Simulation summary

compound  system  theory  remark  result
NO adsorbed on α-cristobalite SiO2(101) with 2.4 OSiMe3 and 2.4 OH per nm²  coverage 0.61 per nm², intact  HSE06-D3//r2SCAN+rVV10  not checked against measurements; one of several forms of this termination; at best metastable, as a reacted form is lower in r2SCAN+rVV10  adsorption energy E_ads (negative = exothermic) -0.23 eV
noncentrosymmetric orthorhombic Pca2₁ polymorph of ZrO2  (001) film, -2% biaxial strain, single domain, axis 1 = long axis, axis 3 ∥ P (fluorite reference)  PBEsol  not checked against measurements  piezoelectric stress coefficient e33 -0.90 C m⁻²; piezoelectric stress coefficient e31 -0.82 C m⁻²; piezoelectric stress coefficient e32 -1.88 C m⁻²; piezoelectric stress coefficient e15 -0.06 C m⁻²; piezoelectric stress coefficient e24 0.90 C m⁻²
clean (010)-oriented NiSi surface (Pnma convention, b shorter than a and c)  N atom (bonded to 2 C and Si, and to Si of the surface) of intact adsorbed SiMe3(NMe2), at a coverage of 0.89/nm²  r2SCAN on r2SCAN+rVV10 geometries  the thin slab distorts; the surface is metastable, as it has a lower form  ground-state QTAIM charge of N -1.58 e; N Bader charge (core-hole state, incl. hole charge) -1.37 e; Bader electron gain ΔN of the adsorbate in response to core ionization (overestimates the transferred charge) 0.36
amorphous In-Ga-Zn oxide (In:Ga:Zn = 1:1:2)  Ga atom (bonded to 4 O; 2.64 Å from the defect) at an O vacancy (charge +2; the missing O was bonded to 1 Ga and 2 Zn; nearest metals Zn at 1.9 Å, Zn at 2.1 Å, Ga at 2.6 Å, Ga at 3.1 Å and Zn at 3.2 Å)  r2SCAN  not checked against measurements; a learned potential made the glass; without the cell's charged background, about 0.2 eV higher per unit of positive charge; with the core hole its sign may differ  initial-state Ga 1s core-level binding energy shift relative to the Ga average in the defect-free film 0.30 eV; Ga 1s binding energy shift in the initial-state approximation, relative to the same atom without the defect 0.57 eV